Compound & Symmetry & Theory & Remark & Result \\
\hline
Cd6S4TeSe & Cm & DFT (PBEsol) & - & hole effective mass (harmonic mean over directions) 0.266 m0; G_VRH 16.15 GPa; Hill-averaged Young's modulus 44.17 GPa; maximum zone-centre phonon frequency ω_max of the modelled cell 285.8 cm^-1; E_mix (ref. Cd3S2Se and Cd3S2Te, both Cmc21) 2.418 meV per atom; Poisson's ratio (Voigt–Reuss–Hill average) 0.367 \\
Sr2OBr2 & Ibam & r2SCAN meta-GGA & doubtful & hole effective mass (harmonic mean over directions) 2.492 m0 \\
CdZn4S2Te3 & Cm & r2SCAN meta-GGA & doubtful & hole effective mass (harmonic mean over directions) 0.267 m0 \\
CaSn2N2 & R-3m & optB86b-vdW & - & hole effective mass (harmonic mean over directions) 0.382 m0 \\
FrNaHgS2 & I-4m2 & TASK & - & hole effective mass (harmonic mean over directions) 0.801 m0 \\
PbCd4Te4Se & Imm2 & r2SCAN meta-GGA & - & hole effective mass (harmonic mean over directions) 2.719 m0; maximum zone-centre phonon frequency ω_max of the modelled cell 168.9 cm^-1 \\
Pb3SnTi2O9 & P4mm & mBEEF & - & hole effective mass (harmonic mean over directions) 0.750 m0 \\
ordered InTe0.25S0.75 & Pm & DFT (PBEsol) & - & hole effective mass (harmonic mean over directions) 0.382 m0; G_VRH 19.43 GPa; Hill-averaged Young's modulus 48.43 GPa; maximum zone-centre phonon frequency ω_max of the modelled cell 299.5 cm^-1; E_mix (ref. InS and InTe, both Pnnm) 28.70 meV per atom; Poisson's ratio (Voigt–Reuss–Hill average) 0.246 \\
AlGa3AsSb3 & Pmm2 & rMGGAC & doubtful & hole effective mass (harmonic mean over directions) 0.219 m0 \\
FrK2F3 & P-3m1 & DFT (PBEsol) & doubtful & hole effective mass (harmonic mean over directions) 4.632 m0 \\
Li2ThGeSe2S2 & P2/m & revTPSS & - & hole effective mass (harmonic mean over directions) 0.342 m0 \\
SrCa2Se3 & P-3m1 & DFT (PBEsol) & - & hole effective mass (harmonic mean over directions) 0.382 m0; G_VRH 32.36 GPa; Hill-averaged Young's modulus 79.72 GPa; elastic tensor component C11 89.79 GPa; elastic tensor component C12 25.59 GPa \\